a 5-atom Fe cluster on a free monolayer of MoS2, with one top S in 16 missing, lowest form found, unreacted with the surface by rev-vdW-DF2 (remark: the same calculation in r2SCAN+rVV10 missed its lab check; each separated part has a vacancy of its own; rests on an intact structure that is metastable against reacting with the surface) -> detachment energy of one atom to an isolated adatom -0.14 eV, energy to split into supported clusters of 3 and 2 atoms 0.46 eV
tetragonal Ti2N [P42/mnm], dissolved K, chemical potentials bounded by the elemental phases or spontaneous vacancy formation, competing compounds not considered by PBEsol on r2SCAN geometries (remark: the same calculation in r2SCAN missed its lab check; this route is in doubt) -> equilibrium activation energy for diffusion by the Ti vacancy mechanism, relative to its most stable site (Ti-rich limit) 5.64 eV, N-rich equilibrium activation enthalpy of diffusion via V_Ti, with its most stable site as the zero of energy 3.43 eV
monoclinic ZrO2 [P21/c], fluorine-strontium pair (F_O–Sr_Zr), charge -1, on the O site with 3 Zr at 2.05 to 2.16 Å, atom: Sr with 6 O at 2.28 to 2.45 Å and 1 F at 2.31 Å, part of the defect by r2SCAN ΔSCF (remark: such values missed their lab check, which had only other elements) -> Sr 3d core-level binding energy shift relative to substitutional Sr on the Zr site in charge state -2 0.46 eV, initial-state Sr 3d binding-energy shift with respect to the Sr_Zr defect with charge -2 0.41 eV, final-state screening term in ΔE_B(Sr 3d) relative to Sr_Zr(q = -2) 0.05 eV
the reaction Al(N(CH3)2)2* + CuCl* → Al(N(CH3)2)2Cl* + Cu* on Al/Cu-terminated θ-CuAl2(101) by RPBE//rev-vdW-DF2 (remark: this method puts whole depositions too far uphill) -> reaction energy for separately adsorbed reactants and products -0.60 eV